## cubic As3Ga4Sb (P-43m), (110)-oriented surface, outermost layer Ga2SbAs, subsurface Ga2As2, from the bulk band edges
hybrid DFT (HSE06) results
ionization energy: 5.12 eV

## hexagonal Ta4Zn3 (P6/mmm), (10-11)-oriented surface, outermost layer 2 Zn, subsurface Ta and, on the other side, outermost layer Ta, subsurface Ta and Zn
DFT (r2SCAN) results
mean surface energy: 2.63 J/m²
mean tensile surface stress averaged over directions: 2.9 N/m

## monoclinic CaCrCuS3 (P21/m), (001)-oriented surface, outermost layer S, subsurface S and Cr
DFT (r2SCAN) results
moment within spheres of topmost atoms (Cr): 2.78 μB

## Na3AlH6 (P21/c), (10-1) surface, ending in H over H
DFT (r2SCAN) results
filled surface states above valence top: 0.22 eV
empty surface states below conduction bottom: 0.40 eV
tensile surface stress averaged over directions: 0.2 N/m

## cubic BN, (C_N + S_N) complex
DFT (r2SCAN) results
binding energy (positive if they attract) (C_N(0) + S_N(+1) → C_N–S_N(+1)): 0.50 eV
binding energy (positive if they attract) (C_N(-1) + S_N(+1) → C_N–S_N(0)): 0.90 eV

## orthorhombic BrO4Y3 (Cmcm), point defect Zr_Y, on the 4c site with fractional coordinates (0, 0.38, 0.25)
r2SCAN with HSE06 band edges results
remark: further charges may be stable
unpaired electrons (charge +1): 0.00
unpaired electrons (charge 0): 1

## LaCu0.25Al0.75O3 (R-3c), random solid solution
DFT (r2SCAN) results
mean nearest neighbour distances (Cu–O): 1.96 Å
mean nearest neighbour distances (Al–O): 1.91 Å

## alpha-quartz O2Si, (N_O + Zr_Si) complex
hybrid DFT (HSE06) results
remark: shallow levels aren't counted
highest stable charge: 2 e
lowest stable charge: -1 e

## orthorhombic GeO4Ti (Cmmm), point defect Sb_Ge
r2SCAN with HSE06 band edges results
remark: further charges may be stable
unpaired electrons (charge +1): 0.00
unpaired electrons (charge 0): 1

## tetragonal O5PV (P4/n), point defect S_O, 2c position, (x, y, z) = (0.25, 0.25, 0.75), growth chemical potentials minimizing the defect's E_form
r2SCAN+rVV10 with HSE06 band edges results
formation energy with Fermi level in mid gap: 2.44 eV

## rhombohedral La6O12Sb (R-3), (10-11)-oriented surface, outermost layer O, subsurface LaO
DFT (r2SCAN) results
tensile surface stress averaged over directions: 0.2 N/m

## tetragonal Au4Ga3 (I4/mmm), (101)-oriented surface, outermost layer Au, subsurface Ga, Au and Ga
DFT (r2SCAN) results
work function: 4.58 eV

## MgIn2SnAs4 (I-42m), Al on Mg's site, in the growth that favours it most
r2SCAN+rVV10 with HSE06 band edges results
formation energy with Fermi level at valence band top (charge +1): -0.48 eV
formation energy with Fermi level at valence band top (charge 0): 0.42 eV

## trigonal Br6ISTa3 (P3m1)
r2SCAN+rVV10 results
energy of formation: -1.03 eV/atom

## olivine-type GeMg2Se4, point defect Se_i
r2SCAN with HSE06 band edges results
remark: further charges may be stable
unpaired electrons (charge +2): 0.00
unpaired electrons (charge +1): 1
unpaired electrons (charge 0): 0.00
unpaired electrons (charge -2): 0.00

## tetragonal Ge3O4 (P42/mbc), point defect S_O, Wyckoff position 8g (0.33, 0.83, 0.25), chemical potential limit giving the lowest defect formation energy
r2SCAN with HSE06 band edges results
remark: further charges may be stable
formation energy with Fermi level in mid gap: 1.30 eV

## YScSe3 (C2/m), self-trapped hole
r2SCAN+rVV10 results
remark: no self-trapped carrier was found
trapping energy: 0.00 eV

## alpha-MoTe2, point defect Sb_Te, defect formation energy minimized over growth conditions
r2SCAN+rVV10 with HSE06 band edges results
remark: further charges may be stable
formation energy with Fermi level at valence band top (charge 0): 1.15 eV
formation energy with Fermi level at valence band top (charge -1): 1.23 eV

## tetragonal Mn4Si7 (P-4c2)
DFT (r2SCAN) results
nearest neighbours (Mn–Si): 2.27 Å

## monoclinic AgBi2LiS4 (P2/m), point defect V_S, 2m site at (0.24, 0, 0.75)
DD-RSH-CAM results
remark: further charges may be stable
transition level above valence band (+2/0): 0.52 eV
transition level below conduction band (+2/0): 0.70 eV

## ordered ferroelectric HfO4Zr, Cu_i migration, q=+1
RPA+ on r2SCAN's orbitals results
remark: this method missed its lab check
migration barrier (along [1 0 0]): 1.13 eV

## orthorhombic SSe2Sr3 (Immm), (001)-oriented surface, outermost layer Se, subsurface Sr
r2SCAN+rVV10 results
surface energy: 0.91 J/m2

## θ-Al2O3 (C2/m), point defect O_i
DD-RSH-CAM results
remark: further charges may be stable
transition level above valence band (0/-1): 4.81 eV
transition level below conduction band (0/-1): 3.89 eV
transition level above valence band (-1/-2): 4.91 eV
transition level below conduction band (-1/-2): 3.78 eV

## HfMo2O8 (P-31c), interstitial Mo
r2SCAN+rVV10 with HSE06 band edges results
unpaired electrons (charge +6): 0.00
unpaired electrons (charge +5): 1
unpaired electrons (charge +4): 2
unpaired electrons (charge +3): 3
unpaired electrons (charge +2): 2
unpaired electrons (charge +1): 1

## hexagonal CaGeZn (P63/mmc), (0001)-oriented surface, outermost layer half a layer of Ca, subsurface ZnGe
DFT (r2SCAN) results
surface energy: 0.97 J/m2

## BaCrF4 (I4/mcm), (101) surface, ending in F over Cr, from the bulk band edges
hybrid DFT (HSE06) results
ionization energy: 6.03 eV

## Ga4Sb3As (I-42m), interstitial H
r2SCAN+rVV10 with HSE06 band edges results
zero phonon line (electron capture at charge 0): 0.70 eV
relaxation energy (electron capture at charge 0): 1.18 eV

## triclinic CaNiO7P2 (P-1), (001)-oriented surface, outermost layer 2 O, subsurface O, from the bulk band edges
r2SCAN+U results
ionization energy: 7.78 eV

## triclinic C7H9Cl4Hg2NO (P-1), (-111)-oriented surface, outermost layer H, subsurface H and H, from the bulk band edges
r2SCAN+rVV10 results
ionization energy: 6.92 eV

## rhombohedral C3N6Y2 (R-3c), point defect Mg_Y, μ_i fixed by the host's decomposition phases
r2SCAN with HSE06 band edges results
remark: further charges may be stable
formation energy with Fermi level at valence band top (charge 0): 2.80 eV
formation energy with Fermi level at valence band top (charge -1): 4.06 eV

## monoclinic C2N2S2Sr (C2/c), point defect S_N, μ_i fixed by the host's decomposition phases
r2SCAN with HSE06 band edges results
formation energy with Fermi level in mid gap: 2.06 eV

## trigonal Ge2Te3 (P-31m), (10-10)-oriented surface, outermost layer 2 Te, subsurface Ge
r2SCAN+rVV10 results
tensile surface stress averaged over directions: 0.3 N/m